Simulation summary

With r2SCAN shifted to the HSE06 gap, we obtain for hexagonal KYbO2 (space group P63/mmc) a n(E ⊥ c) at 589 nm of 1.77 and a n_c(589 nm) of 1.69.
Calculations on C6H6N4O4 (space group P-1) with r2SCAN+rVV10 shifted to the HSE06 gap yield a refractive index along a* (λ = 589 nm) of 1.58, a refractive index at 589 nm for light polarized at 5° to b of 2.23 and a n (λ = 589 nm, E nearly ⊥ ab) of 3.11.